Simulation summary

| crystal | space group | theory | remark | energy of mixing from HfSe2 and HfTe2 in the P-3m1 structure [meV/atom] |
|---|---|---|---|---|
| trigonal ordered HfTe₀.₅Se₁.₅ | P3m1 | PBE+D3(BJ) | doubtful: the cell and its end members may not have kept one structure | 5.741 |